Computed values

zinc blende AlN co-doped with 12.5% Sr and 12.5% Si on the cation sites, fully relaxed, single Al36Sr6Si6N48 SQS by DFT-LDA (remark: not checked against measurements) -> energy relative to the wurtzite phase 27.4 meV per formula unit
cubic rocksalt (B1) ZnO with 33.3% manganese substitution on the cation sublattice, fully relaxed, single Zn32Mn16O48 SQS by r2SCAN+rVV10 (remark: this method missed its lab check; an electronic state is unsure; a structure has almost no gap, so the k-mesh may be too coarse) -> energy relative to the wurtzite phase 80.7 meV per formula unit
zinc blende AlN with As on 2.08% of the anion sites, stress-free, Al48N47As cell by DFT-LDA (remark: not checked against measurements) -> energy relative to the wurtzite phase 42.1 meV per formula unit
rock salt Zn0.67Mg0.33O with Ti on 4.17% of the cation sites and compensating vacancies on 4.17% of the cation sites, stress-free, one quasi-random Zn28Mg16Ti2O48 cell by r2SCAN+rVV10 (remark: this method missed its lab check) -> energy relative to the wurtzite phase -37.4 meV per formula unit
planar-constrained hexagonal h-Al0.75Sc0.25N with 8.33% of the cations replaced by Zn and 8.33% by Hf, fully relaxed, single Al28Sc12Hf4Zn4N48 SQS by DFT-LDA (remark: not checked against measurements) -> energy relative to the wurtzite phase 37.8 meV per formula unit
vacancy-compensated layered hexagonal AlN (buckling fixed at zero, 12.5 cation% Ca, 4.17% of N sites vacant), fully relaxed, single Al42Ca6N46 SQS by HSE06 on r2SCAN+rVV10 geometries (remark: not checked against measurements) -> energy relative to the wurtzite phase 184.1 meV per formula unit
zinc blende GaN co-doped with 16.7% Sr and 16.7% Sn on the cation sites, fully relaxed, single Ga32Sr8Sn8N48 SQS by DFT-LDA (remark: not checked against measurements) -> energy relative to the wurtzite phase 27.6 meV per formula unit
zinc blende Zn0.67Mg0.33O with Al on 4.17% of the cation sites and compensating vacancies on 2.08% of the cation sites, stress-free, one quasi-random Zn29Mg16Al2O48 cell by r2SCAN+rVV10 (remark: not checked against measurements) -> energy relative to the wurtzite phase 35.4 meV per formula unit